Computed values

Q: What does PBE+D3(BJ) give for MgCd2ZnO4 in Pm, monoclinic?
A: The calculated smallest direct gap is 0.585 eV.

Q: What does GFN1-xTB (tight binding) give for 3C-SiC in F-43m (+4.5% biaxial strain in the (001) plane)?
A: The calculated smallest direct gap is 3.732 eV.
In the lab, unstrained SiC (cubic, F-43m) shows a smallest direct gap of 6.0 eV (300 K).

Task: estimate the PBEsol+SOC result for Na2YAuCl6 in Fm-3m.
Answer: calculated smallest direct gap 2.068 eV

Task: estimate the DFT-PBEsol result for WGePbO6 in P2 (on the lattice of ZrGePbO6).
Answer: calculated smallest direct gap 3.131 eV